Crystal & Symmetry & Theory & Result \\
\hline
monoclinic CaLuCuS$_3$ & P2$_1$/m & HSEsol & V/N 20.1 Å^3/atom \\
rhombohedral uranium tetrafluoride oxide & R3m & r2SCAN & magnetization M 0.00 μB per atom \\
trigonal K$_2$Sc$_2$SnS$_6$ & P-31m & PBE & magnetization M 0.00 μB per atom \\
triclinic sodium orthothioborate & P-1 & PBE & modulus of rigidity (G) 11.3 GPa; Young's modulus E 29 GPa \\
rhombohedral Fe$_3$InSnS$_2$ & R-3m & r2SCAN & volumetric mass density 6.51 g/cm3; energy relative to competing phases 126 meV atom⁻¹; cohesive energy E$_c$ 3.89 eV atom⁻¹; DOS at the Fermi level 0.34 per eV per atom \\
orthorhombic NaAgS & Fddd & r²SCAN+rVV10 & magnetization M 0.00 μB per atom \\
monoclinic lithium magnesium borate & C2/c & PBE0 & calculated direct band gap 7.47 eV; volumetric mass density 2.64 g/cm3 \\
monoclinic Li$_2$Mn$_4$Au$_3$ & C2 & r2SCAN & V/N 15.5 Å^3/atom \\
Li2ScVSn2 & P-3m1 & r2SCAN & modulus of rigidity (G) 50 GPa; Young's modulus E 119 GPa \\
triclinic Pb$_2$VO$_2$F$_5$ & P-1 & r2SCAN & magnetization M 0.00 μB per atom \\
HfMn5Ni & I4mm & r2SCAN & volumetric mass density 8.22 g/cm3; energy relative to competing phases 49 meV atom⁻¹; cohesive energy E$_c$ 4.00 eV atom⁻¹; DOS at the Fermi level 0.51 per eV per atom \\
Tl2PbTe2 & R-3m & HSE06 & calculated direct band gap 0.66 eV \\